DFT results

With ωB97M-V//r2SCAN+rVV10, we obtain for the reaction Hf(NMe2)4 → HfC8H24N4(H)* (in which the surface's O-H bond parts, with what it took from the surface in brackets; Hf(NMe2)4 = tetrakis(dimethylamido)hafnium) at a full inhibitor layer of isopropanol (bound by iPrOH + OH* → C3H7O* + H2O; 5.0 per nm²) on a-HfO₂ with a surface OH coverage of 6.7 per nm² (1.19 nm² periodic slab model) (remark: not checked against measurements; one patch of a glass that a learned potential made) a transition-state energy (relative to the separated reactants) of 1.22 eV and an activation barrier (from the adsorbed state) of 2.08 eV.

Calculations on the reaction Hf(NMe2)4 → Hf(NMe2)3* + NMe2* (Hf(NMe2)4 = tetrakis(dimethylamido)hafnium) at a full inhibitor layer of pinacolborane (bound by HBpin → BC6H12O2* + ½ H2; 2.7 per nm²) on bare tungsten(110) (lateral cell area 1.48 nm², under 10 Pa of gas) with transition-state theory on rev-vdW-DF2//r2SCAN+rVV10 (remark: not checked against measurements; from a constrained structure, not a true saddle; the final products' energy is unknown; the inhibitors move aside, over an unknown barrier; with estimated vibrations) yield a log10 of the net rate per site in s⁻¹, ignoring competing reactions (150 °C) of -58.6, a log10 of the net rate per site in s⁻¹, ignoring competing reactions (250 °C) of -48.7 and a log10 of the net rate per site in s⁻¹, ignoring competing reactions (350 °C) of -42.0.

Calculations on HfCl4 adsorbed on a full inhibitor layer of aniline (bound by aniline → C6H6N* + ½ H2; 4.5 per nm²), less one molecule per cell, on bare TiN(100) (1.78 nm² cell) with transition-state theory on optB88-vdW//r2SCAN+rVV10 (remark: not checked against measurements; with estimated vibrations) yield a log10 of the rate constant of molecular desorption in s⁻¹ (150 °C) of 9.9, a log10 of the rate constant of molecular desorption in s⁻¹ (250 °C) of 11.5 and a log10 of the rate constant of molecular desorption in s⁻¹ (350 °C) of 12.5.

Calculations on the reaction [C6H5O]* + MoCl5 → Cl* + [C6H5O]MoCl4 at a full inhibitor layer of phenol (bound by phenol + OH* → C6H5O* + H2O; 4.1 per nm²), less one molecule per cell, on a-SiO₂ with a surface OH coverage of 4.1 per nm² (1.45 nm² periodic slab model) with rev-vdW-DF2//r2SCAN+rVV10 (remark: not checked against measurements; one patch of a glass that a learned potential made; the slab has a lower form) yield a reaction energy (from the separated reactants to the adsorbed products) of -0.48 eV and a reaction energy (from the separated reactants to the separated products) of 0.37 eV.

With r2SCAN+rVV10, we obtain for the reaction Hf(NMe2)4 → C8H23HfN4* + H* (by C-H scission; Hf(NMe2)4 = tetrakis(dimethylamido)hafnium) at a full inhibitor layer of phenol (bound by phenol → C6H5O* + ½ H2; 2.5 per nm²), less one molecule per cell, on bare ruthenium(0001) (1.57 nm² periodic slab model) (remark: an unconfirmed saddle) a Bader charge of the reacting Ru atom at the transition state of 0.05 e, a Bader charge of the reacting C atom at the transition state of 0.34 e and a Bader charge of the reacting H atom at the transition state of -0.12 e.

With transition-state theory on optB88-vdW//r2SCAN+rVV10, we obtain for the reaction C8H18O3P* + H2O → OctPO3H2 + OH* at a full inhibitor layer of octylphosphonic acid (bound by OctPO3H2 → PC8H18O3* + ½ H2; 5.4 per nm²) on bare Cu(111) (1.48 nm² cell, gas at 10 Pa) (remark: r2SCAN+rVV10 missed its lab check on layers' densities and losses; other bonds change too; with estimated vibrations) a Arrhenius activation energy of desorption of the gaseous product (250 °C) of 1.39 eV and a log10 of the rate constant of desorption of the gaseous product in s⁻¹ (250 °C) of 10.1.